DFT results

| compound | case | theory | remark | minimum segregation energy over all sites, relative to the most stable bulk Rh site (negative if bound) [eV] |
|---|---|---|---|---|
| W solute at the fcc Rh Σ3 (111)[1-10] STGB (coherent twin) | 1.33 solute atoms per nm² | RPBE | the same calculation in r2SCAN missed its lab check | -0.05 |